Simulation summary

Formula	Space group	Case	Theory	Remark	IP [eV]
MgIn2TiN4	P-6m2	(11-20) surface, 8.8 Å film	DFT (PBEsol)	-	4.45
Ir<sub>2</sub>SbAsS<sub>2</sub>	P2<sub>1</sub>	(001) slab, 5.9 Å film	PBE0@PBE	-	5.75
MoSeTe	R3m	two-dimensional structure, 2 layers	r2SCAN meta-GGA	doubtful	5.62
BN	F-43m	(110) surface, 12.8 Å film	DFT (PBEsol)	-	6.71
BTaO<sub>4</sub>	I4<sub>1</sub>/amd	(110) slab, 13.2 Å film	DFT (PBEsol)	-	8.03
beta-LiGaO<sub>2</sub>	-	(100) slab, 5.4 Å film	PW91	-	5.97
Sc<sub>5</sub>InN<sub>6</sub>	C2/m	(100) slab, 14.3 Å film	DFT (PBE)	-	3.45
NaBH4	P42/nmc	(001) surface, 8.7 Å film	DFT-LDA	-	6.83